r2SCAN gives Ca3ZnAl4O10 (No. 29) a Bader partial charge averaged over Ca sites of 1.62 e, a Bader partial charge averaged over Zn sites of 1.27 e, a Bader partial charge averaged over Al sites of 2.56 e and a Bader partial charge averaged over O sites of -1.64 e.
r2SCAN gives GdIr4B4 (No. 86) a Bader partial charge averaged over Gd sites of 1.77 e, a Bader partial charge averaged over Ir sites of -0.60 e and a Bader partial charge averaged over B sites of 0.16 e.
r²SCAN+rVV10 gives FrBaAsSe4 (No. 11) a Bader partial charge averaged over Fr sites of 0.83 e, a Bader partial charge averaged over Ba sites of 1.47 e, a Bader partial charge averaged over As sites of 0.65 e and a Bader partial charge averaged over Se sites of -0.74 e.
r²SCAN+U+rVV10 predicts that Cs2LiMnBr6 (No. 164) has a Bader partial charge averaged over Cs sites of 0.86 e, a Bader partial charge averaged over Li sites of 0.90 e, a Bader partial charge averaged over Mn sites of 1.40 e and a Bader partial charge averaged over Br sites of -0.67 e.
r²SCAN+rVV10 predicts that Ag2HgSnTe3S (No. 8) has a Bader partial charge averaged over Ag sites of 0.22 e, a Bader partial charge averaged over Hg sites of 0.26 e, a Bader partial charge averaged over Sn sites of 0.99 e, a Bader partial charge averaged over Te sites of -0.30 e and a Bader partial charge averaged over S sites of -0.77 e.
r2SCAN predicts that Sr2CaGa2 (No. 166) has a Bader partial charge averaged over Sr sites of 1.19 e, a Bader partial charge averaged over Ca sites of 1.12 e and a Bader partial charge averaged over Ga sites of -1.75 e.
r²SCAN+U predicts that spinel cobalt rhodium oxide has a Bader partial charge averaged over Co sites of 1.37 e, a Bader partial charge averaged over Rh sites of 1.36 e and a Bader partial charge averaged over O sites of -1.02 e.
r2SCAN predicts that Sr3In2GeSi (No. 44) has a Bader partial charge averaged over Sr sites of 1.35 e, a Bader partial charge averaged over In sites of -0.56 e, a Bader partial charge averaged over Ge sites of -1.47 e and a Bader partial charge averaged over Si sites of -1.45 e.
r²SCAN+rVV10 predicts that Y3Bi2As (No. 164) has a Bader partial charge averaged over Y sites of 1.74 e, a Bader partial charge averaged over Bi sites of -1.66 e and a Bader partial charge averaged over As sites of -1.89 e.
r2SCAN predicts that Lu(IO3)F2 (No. 5) has a Bader partial charge averaged over Lu sites of 2.36 e, a Bader partial charge averaged over I sites of 2.80 e, a Bader partial charge averaged over O sites of -1.18 e and a Bader partial charge averaged over F sites of -0.81 e.
r2SCAN gives TiV5Ru6 (No. 71) a Bader partial charge averaged over Ti sites of 1.45 e, a Bader partial charge averaged over V sites of 1.11 e and a Bader partial charge averaged over Ru sites of -1.16 e.
r2SCAN gives ScZrIr2Ga4 (Amm2) a Bader partial charge averaged over Sc sites of 1.63 e, a Bader partial charge averaged over Zr sites of 1.67 e, a Bader partial charge averaged over Ir sites of -1.73 e and a Bader partial charge averaged over Ga sites of 0.04 e.
r²SCAN+rVV10 predicts that ZnSb4(NH3)6S7 (No. 2) has a Bader partial charge averaged over Zn sites of 1.29 e, a Bader partial charge averaged over Sb sites of 1.20 e, a Bader partial charge averaged over N sites of -1.16 e, a Bader partial charge averaged over H sites of 0.40 e and a Bader partial charge averaged over S sites of -0.90 e.
r2SCAN predicts that Sr4Ru2O9 (No. 150) has a Bader partial charge averaged over Sr sites of 1.63 e, a Bader partial charge averaged over Ru sites of 2.01 e and a Bader partial charge averaged over O sites of -1.17 e.
r²SCAN+rVV10 predicts that Tl2MgBrCl3 (No. 71) has a Bader partial charge averaged over Tl sites of 0.77 e, a Bader partial charge averaged over Mg sites of 1.73 e, a Bader partial charge averaged over Br sites of -0.78 e and a Bader partial charge averaged over Cl sites of -0.83 e.
r2SCAN predicts that molybdenum diphosphide (No. 12) has a Bader partial charge averaged over Mo sites of 0.92 e and a Bader partial charge averaged over P sites of -0.46 e.
r2SCAN gives Sr2MgF6 (No. 14) a Bader partial charge averaged over Sr sites of 1.73 e, a Bader partial charge averaged over Mg sites of 1.78 e and a Bader partial charge averaged over F sites of -0.87 e.
r²SCAN+rVV10 gives sulfur monobromide (No. 41) a Bader partial charge averaged over S sites of 0.13 e and a Bader partial charge averaged over Br sites of -0.13 e.
r2SCAN predicts that Nb5RhIr4 (No. 123) has a Bader partial charge averaged over Nb sites of 1.19 e, a Bader partial charge averaged over Rh sites of -1.04 e and a Bader partial charge averaged over Ir sites of -1.23 e.
r2SCAN predicts that YVMnSi2 (No. 119) has a Bader partial charge averaged over Y sites of 1.67 e, a Bader partial charge averaged over V sites of 0.79 e, a Bader partial charge averaged over Mn sites of 0.13 e and a Bader partial charge averaged over Si sites of -1.29 e.
r2SCAN gives Mn6FePt (No. 123) a Bader partial charge averaged over Mn sites of 0.32 e, a Bader partial charge averaged over Fe sites of -0.32 e and a Bader partial charge averaged over Pt sites of -1.60 e.
r²SCAN+rVV10 gives SrLaAsS (No. 160) a Bader partial charge averaged over Sr sites of 1.47 e, a Bader partial charge averaged over La sites of 1.76 e, a Bader partial charge averaged over As sites of -1.77 e and a Bader partial charge averaged over S sites of -1.46 e.
r2SCAN gives GdPdHg (No. 189) a Bader partial charge averaged over Gd sites of 1.59 e, a Bader partial charge averaged over Pd sites of -0.96 e and a Bader partial charge averaged over Hg sites of -0.64 e.
r²SCAN+rVV10 predicts that sodium gallium amide (No. 14) has a Bader partial charge averaged over Na sites of 0.86 e, a Bader partial charge averaged over Ga sites of 1.70 e, a Bader partial charge averaged over N sites of -1.34 e and a Bader partial charge averaged over H sites of 0.35 e.